First-principles data

Formula; Symmetry; Case; Functional; Remark; Result
ordered Mg0.25Cd0.25Zn0.5Te; R3m; -; DD-r2SCANH with spin-orbit coupling; -; E_g^dir − E_g (DD-r2SCANH) 0.00 eV
Te8S; C2; temperature: 900, bands: hse06, carriers: electrons, doping: 19; strained cells' levels (r2SCAN, without spin-orbit coupling); -; CBM deformation potential E_def 1.5 eV
CaMnB4; P4/mmm; -; r2SCAN; -; "shear modulus 114 GPa; Young's modulus of elasticity 273 GPa"
MgTiN2; R-3m; -; r2SCAN with the gap of HSE06, with independent particles; -; "film extinction coefficient at 248 nm 0.69; Re(ñ) of the film at 248 nm 2.46"
TiGeO4; P2/c; -; HSE06; -; computed E_gap 4.01 eV
V4Au5N3; P-6m2; -; r2SCAN; -; "theoretical density 13.33 g/cm³; energy relative to competing phases 92 meV per atom; E_coh 4.81 eV atom⁻¹; DOS(E_F) 0.31 per eV per atom"
Ni2Zn2Ga; P-3m1; spin-orbit: if heavy; phonons alone in r2SCAN, at 300 K; -; "phonon-limited electrical resistivity at 300 K 10.78 uOhm cm; r2SCAN electron mean free path at 300 K, including any spin-orbit correction 7.6 nm"
TlBi; P21/m; -; r2SCAN+rVV10; -; ΔH_f 0.00 eV atom⁻¹
MnCo2B4; Immm; -; r2SCAN; -; ΔH_f -0.28 eV atom⁻¹
YAs; P63/mmc; (10-12) surface; r2SCAN; -; surface formation energy 1.17 J m-2
Hf4Al3SiC7; P3m1; -; r2SCAN; -; bulk modulus B 213 GPa
RaLa4Ti4O15; P-3c1; -; r2SCAN, of the electrons alone, at long wavelengths; -; "double refraction 0.117; refr. index 2.366"
β′-LiNiPO4; -; (100) surface; r2SCAN+U; perhaps lowered by a distortion; surface formation energy 1.01 J m-2
Sr4PdH3O3; I4mm; (110) surface; r2SCAN+rVV10; -; surface formation energy 0.81 J m-2
Cs2AgNbTe4; Fddd; -; HSE06; -; computed E_gap 1.94 eV
MgNi; P4/mmm; -; r2SCAN; -; ΔH_f -0.09 eV atom⁻¹
HfCr6Ge5As; Pm; -; r2SCAN; -; net magnetic moment μ 0.00 μB per atom
Ba3CaTe2S3; P6_3/m; temperature: 600, bands: hse06, carriers: electrons, doping: 19; strained cells' stresses (r2SCAN+rVV10); -; AMSET input longitudinal modulus 50 GPa
CaSnW2O8; C2; (010) surface; r2SCAN+U; -; surface formation energy 0.41 J m-2
ScZrN2; P6_3/mmc; -; r2SCAN; -; "theoretical density 5.82 g/cm³; energy relative to competing phases 67 meV per atom; E_coh 6.86 eV atom⁻¹; DOS(E_F) 0.22 per eV per atom"
BaSr2HgHf2Zr2O12; C2; -; r2SCAN; -; "theoretical density 7.49 g/cm³; energy relative to competing phases 38 meV per atom; E_coh 6.50 eV atom⁻¹"
BaTaNbO6; P-3; -; r2SCANh; -; "high-frequency dielectric constant ε_∞ 3.66; min. optical phonon freq. (Γ point) 33 cm^-1; maximum phonon frequency ω_max at Γ (with NAC) 809 cm^-1"
TiNbS2; Imm2; -; PBEsol; -; bulk modulus B 178 GPa
CoRu3Sb9Te3; R-3; (10-11) surface, NM calculation; r2SCAN; -; surface formation energy 0.77 J m-2